Calculations on Se substituting for I (4-fold site) in BaI2 (P-62m) (8.33% Se) with DFT (PBE) yield a total spin moment per cell of 1 μB.
Calculations on Ga2S2Se (Cc) with DFT (PBEsol) yield a minimum distance between any two atoms of 2.335 Å.